Calculated properties

ordered In0.5Ga0.5AlO3 (#160), Zn_Ga, 1 out of 4 by optPBE-vdW (remark: doubtful: it includes the strain energy of another functional's geometry) → substitution energy 2.7 eV
WSnS4 (tungsten tin sulfide) (#59), atomically thin sheet, 2-layer by rVV10 → work function 6.1 eV